* monoclinic CaPt3B [Pm, No. 6], neutral boron antisite on the platinum site (12-fold site), 30-atom simulation cell: DFT-r2SCAN average DOS within approximately ±0.4 eV of the Fermi level 0.291 states/eV per atom
* monoclinic Tl2ReCl2Br4 [C2/m, No. 12]: DFT-PBEsol (remark: not the ground state; doubtful) hole eff. mass (directional harmonic avg.) 1.749 mₑ
* trigonal Sc6Sn2O [P-3m1, No. 164], neutral hydrogen interstitial, 27 atoms per supercell, pure elements as reference: r2SCAN-L (remark: doubtful: it includes the strain energy of another functional's geometry) formation energy E_f -0.70 eV
* K2PdF3Cl [Amm2], neutral Cl-on-Pd antisite, 28-atom cell: DFT-HSE06 computed largest spacing between adjacent energy levels near the Fermi level 2.489 eV, computed electronic gap between occupied and empty levels 0.085 eV, total spin moment per cell 1 Bohr magnetons, maximum local spin moment 0.205 Bohr magnetons
* SrMg3ZnO5 [Cm]: DFT-r2SCAN (remark: doubtful: the cell and its end members may not have kept one structure) E_mix (ref. SrMg4O5 and SrZn4O5, both C2/m) -12.12 meV/atom
* rhombohedral Zr4C3P (11-20) surface [R-3m, No. 166], 8.4 Å thin film: DFT-HSE06 (remark: doubtful: it includes the strain energy of another functional's geometry) surface formation energy 2.87 J/m²
* ilmenite-type MgGeO3 (10-11) surface [R-3, No. 148], 16.4 Å thin film: DFT-HSE06 E_vac − E_VBM 7.04 eV
* Sc2InN, (10-10) film, about 14 Å thick (on the ordered crystal's own axes), with Al for the outermost In: DFT-PBEsol average DOS within approximately ±0.2 eV of the Fermi level 0.687 states/eV per atom
* 1T-NbS2 [P-3m1, No. 164], vanadium-for-niobium substitution, substitution level 1/9: mBEEF (remark: doubtful) total spin moment per cell 2.526 Bohr magnetons
* rhombohedral MgY3Zn4 [R-3m, No. 166], neutral vacant zinc site (8-fold site), 32 atoms per supercell, pure elements as reference: DFT-PBEsol formation energy E_f 1.22 eV
* tetragonal Sc2IrAg [P4/mmm, No. 123]: DFT-r2SCAN lattice parameter along the a axis 4.715 Å, length of lattice vector c 3.229 Å
* NiCuSn2 [P-3m1], In substituting for Sn, 1 in 18: DFT-PBEsol average DOS within approximately ±0.4 eV of the Fermi level 0.405 states/eV per atom